According to r2SCAN, BaGa3Al4 (P4/mmm) has a D(E) averaged from about 0.2 eV below to about 0.2 eV above EF of 0.206 states/eV per atom.

At the BEEF-vdW level, Yb2ScInO (P4/mmm) shows a D(E) averaged from about 0.2 eV below to about 0.2 eV above EF of 0.367 states/eV per atom.